With r2SCAN, we obtain for CaFe2Si2 (I4/mmm) a density of 4.42 g/cm³, a cohesive energy of 4.50 eV/atom and a states at Fermi level of 0.39 per eV per atom.
With PBE, we obtain for GdNiBi (No. 216) a density of 10.10 g/cm³, an energy above competing phases of -51 meV/atom and a cohesive energy of 4.34 eV/atom.